Calculated properties

HSE06 predicts that hexagonal Ba3Ge4Ta6O26 (space group P-62m, #189) has a theoretical least direct gap of 4.56 eV.

an optimally tuned hybrid (PBE-based) gives stannite-type ZnCu2GeS4 a tuned share of exact exchange at short range of 25.3 % and a spread of the Wannier function that it's tuned on of 0.80 Å².

RPBE predicts that tetragonal Bi2MgCa(001) surface (space group P4/nmm, #129) has an adsorption energy of H by RPBE of -0.80 eV.

r2SCAN with the RPA's correction predicts that a neutral ruthenium monovacancy (VRu) in tetragonal Ru3Si (space group P4/mmm, #123) has an energy of a vacancy of Ru with the RPA's correction of 1.99 eV.

r²SCAN predicts that WCd7Zn8Si16P32 (space group I-4) has a shear modulus of 50 GPa and a Young's modulus of 126 GPa.

r²SCAN gives MoSn2 (space group P6222) an elongation of the equilibrium shape of 1.1, a flatness of the equilibrium shape of 1, a mean surface energy of the equilibrium shape of 1.15 J/m², a formation energy of a 5 nm particle of 0.252 eV per atom and a sphericity of the equilibrium shape of 0.94.

r²SCAN predicts that Sr2CdZn3 (space group Cm) has a mean energy of a set of vacancies of 0.92 eV.

r²SCAN predicts that rhombohedral InNaS2 (space group R-3m, #166) has a density of 4.01 g/cm³, an energy above competing phases of -72 meV/atom and a cohesive energy of 3.45 eV/atom.

PBEsol gives orthorhombic AlY (space group Cmcm, #63) a shear modulus of 36 GPa and a Young's modulus of 90 GPa.

r²SCAN gives Cu3Sn (space group P63/mmc) (element: Sn) a range of the isomer shifts of ¹¹⁹Sn's sites of 0.00 mm/s and a quadrupole splitting of ¹¹⁹Sn of 0.11 mm/s.

r²SCAN predicts that hexagonal Ru2Ba5O10 (space group P6_3/mmc, #194) has a largest atomic moment of 1.43 μB, a magnetisation of 0.00 T and a lead of parallel spins over the best other order of -43 meV per magnetic atom.

RPBE predicts that hexagonal Sc2Si3O9(10-10) surface (space group P6_3/mcm, #193) has an adsorption energy of H2O by RPBE of -0.46 eV.